- TiFeCoNi in P4mm: SevenNet-0 (machine-learned potential) volume 12.3 Å³ per atom
- SrAl2HfO6 in R32, at 4.5 GPa: DFT (PBEsol) volume 9.9 Å³ per atom